DFT results

When Hf2Ir3Ni3 [Pmmm] is calculated with DFT (PBEsol), the heat of formation is -0.7 eV/atom.
We ran DFT (PBEsol) on In2TeSe [R3m] and found that its heat of formation is -0.3 eV/atom.
We ran DFT (PBEsol) on La4MgAgPb2 [P4/mmm] (1/1 SL) and found that its heat of formation is -0.4 eV/atom.
We ran DFT (PBEsol) on Sc4CoZnAl2 [R-3m] and found that its heat of formation is -0.4 eV/atom.
We ran r2SCAN meta-GGA on NbPt [Pmma] and found that its heat of formation is -0.7 eV/atom.
When MoPtPd [Imm2] is calculated with DFT (PBEsol), the heat of formation is -0.3 eV/atom.
When La2ScGaC [P4/mmm] is calculated with DFT (PBEsol), the heat of formation is -0.3 eV/atom.
When Y4CdPdAg2 [P4/nmm] (2/2 SL) is calculated with DFT (PBEsol), the heat of formation is -0.5 eV/atom.
When VPdIr2Pt2 [C2/m] (1 + 1 superlattice) is calculated with OFR2 (remark: doubtful: it includes the strain energy of another functional's geometry), the heat of formation is -0.2 eV/atom.
We ran PET-MAD-S 1.6 (machine-learned potential) on OsRuAl4 [P21/c] (2 + 2 superlattice) and found that its heat of formation is -0.6 eV/atom.
We ran HSE06 hybrid DFT on Mn2VSi [F-43m] (remark: doubtful: it includes the strain energy of another functional's geometry) and found that its heat of formation is 0.0 eV/atom.
When La2Ir3NiAs4 [P-4m2] is calculated with MS-PBEl (remark: doubtful: it includes the strain energy of another functional's geometry), the heat of formation is -0.8 eV/atom.